Mo3TiS6Te2 [P3m1], -0.8% biaxial strain in the (0001) plane
functional: r²SCAN+D3(BJ)
density of states within about 0.4 eV of the Fermi level: 0.213 states/eV per atom
energy relative to the unstrained cell: 1.957 meV/atom
mean in-plane stress, positive in tension: -1.894 GPa

Mg2TaO3 [Immm], on the lattice of Mg2VO3
functional: vdW-DF-C09
remark: doubtful: a missing or small moment may come from starting with too little spin, or none
density of states within about 0.4 eV of the Fermi level: 0.310 states/eV per atom

PdNiPt2Zr4 [P1], P1 order with 67% unlike pairs
functional: r²SCAN+rVV10
density of states within about 0.4 eV of the Fermi level: 0.746 states/eV per atom

Zn4Au6NbTa [P4/mmm]
functional: PBEsol
density of states within about 0.4 eV of the Fermi level: 0.407 states/eV per atom

Co4V3TaGe4 [Pm]
functional: HSE06
density of states within about 0.4 eV of the Fermi level: 0.313 states/eV per atom

Ru3VO8 [C2/m], at 5 GPa
functional: LDA
density of states within about 0.4 eV of the Fermi level: 0.582 states/eV per atom

NbRhPtPd [P4mm]
functional: HSE06
density of states within about 0.4 eV of the Fermi level: 0.579 states/eV per atom

Sc8AsP5Se2 [Immm]
functional: HSE06
density of states within about 0.4 eV of the Fermi level: 0.206 states/eV per atom

Ta4MoRuC2N4 [Cm], +0.5% biaxial strain in the (001) plane
functional: r2SCAN
density of states within about 0.4 eV of the Fermi level: 0.408 states/eV per atom
energy relative to the unstrained cell: 0.766 meV/atom
mean in-plane stress, positive in tension: 2.265 GPa

Fe6MoTi5 [Immm], +2.4% uniaxial strain along [100]
functional: r2SCAN
remark: doubtful
density of states within about 0.4 eV of the Fermi level: 0.629 states/eV per atom
spin polarisation near the Fermi level: 46.05 %
largest spin moment on one atom: 1.246 μB

Pd8SbP2 [C2/m]
functional: PBEsol
density of states within about 0.4 eV of the Fermi level: 0.379 states/eV per atom
shear modulus (Hill average): 40.48 GPa
Young's modulus (Hill average): 113.0 GPa
Poisson's ratio (Hill average): 0.396
longitudinal speed of sound in a polycrystal: 4.749 km/s
transverse speed of sound in a polycrystal: 1.973 km/s

Al2InNSb2 [P3m1], on the lattice of InAl2NAs2
functional: r2SCAN
density of states within about 0.4 eV of the Fermi level: 0.311 states/eV per atom

W5V7 [Cmmm]
functional: PBEsol
density of states within about 0.4 eV of the Fermi level: 1.014 states/eV per atom

NiPt [R-3m], no spin
functional: PBEsol
density of states within about 0.4 eV of the Fermi level: 1.963 states/eV per atom
energy relative to the ferromagnetic start: 51.42 meV per Ni atom

FeCoNi6 [Cmcm], +1% biaxial strain in the (010) plane
functional: HSE06
density of states within about 0.4 eV of the Fermi level: 0.299 states/eV per atom
spin polarisation near the Fermi level: -28.35 %
largest spin moment on one atom: 3.414 μB

GaNiPt4 [Cmmm], spins ferromagnetic
functional: TM
density of states within about 0.4 eV of the Fermi level: 0.717 states/eV per atom
spin polarisation near the Fermi level: -20.29 %
largest spin moment on one atom: 0.719 μB

Ru3VTa2 [P63/mmc]
functional: AM05
density of states within about 0.4 eV of the Fermi level: 1.061 states/eV per atom

Pd6Fe5Ge [Immm]
functional: SOGGA11
density of states within about 0.4 eV of the Fermi level: 0.865 states/eV per atom
spin polarisation near the Fermi level: -61.40 %
largest spin moment on one atom: 2.942 μB

1T-TaS2
functional: HSE06+D3(BJ)
density of states within about 0.4 eV of the Fermi level: 0.372 states/eV per atom
energy relative to the Fmm2 structure: 20.12 meV/atom

V2W2STe7 [P3m1]
functional: r2SCAN
density of states within about 0.4 eV of the Fermi level: 0.219 states/eV per atom
spin polarisation near the Fermi level: 0.42 %
largest spin moment on one atom: 1.180 μB

NiK4O4 [C2/m], no spin
functional: rev-vdW-DF2
density of states within about 0.4 eV of the Fermi level: 1.209 states/eV per atom

Nb2AlGa [C2/c]
functional: LDA
density of states within about 0.4 eV of the Fermi level: 0.371 states/eV per atom

Ir2ScHf [Pm-3m]
functional: MS-B86bl
density of states within about 0.4 eV of the Fermi level: 0.686 states/eV per atom

Co2Nb [P63/mmc]
functional: AM05
density of states within about 0.4 eV of the Fermi level: 1.472 states/eV per atom
spin polarisation near the Fermi level: -5.82 %
largest spin moment on one atom: 0.565 μB

FeCN2 [Cmcm]
functional: PBEsol+SOC
density of states within about 0.4 eV of the Fermi level: 0.618 states/eV per atom
largest spin moment on one atom: 3.148 μB
largest orbital moment on one atom, in size: 0.066 μB

Ni4TiZrHfAs3P [Pm]
functional: rev-vdW-DF2
remark: doubtful: the average over energy may be far from the value at the Fermi level itself, and can even change the other way
density of states within about 0.4 eV of the Fermi level: 0.419 states/eV per atom

AlB2-type MnB2, +3.38% shear strain between [1-100] and [0001]
functional: HISS
density of states within about 0.4 eV of the Fermi level: 0.066 states/eV per atom

Ba3Bi2O7 [I4/mmm]
functional: mBEEF
density of states within about 0.4 eV of the Fermi level: 0.132 states/eV per atom

Zn4Pd6SnPb [C2/m]
functional: SOGGA11
density of states within about 0.4 eV of the Fermi level: 0.386 states/eV per atom

Ba4BiO6 [R-3c], +2.4% biaxial strain in the (10-10) plane
functional: r2SCAN
density of states within about 0.4 eV of the Fermi level: 0.235 states/eV per atom
energy relative to the unstrained cell: 9.051 meV/atom
mean in-plane stress, positive in tension: 3.011 GPa

Au3CuMn2 [Cmmm], +3.6% shear strain between [001] and [100]
functional: mTASK
density of states within about 0.4 eV of the Fermi level: 0.298 states/eV per atom
largest spin moment on one atom: 4.431 μB

Y6P2SbAs3 [Cm]
functional: r²SCAN+D3(BJ)-ATM
density of states within about 0.4 eV of the Fermi level: 0.110 states/eV per atom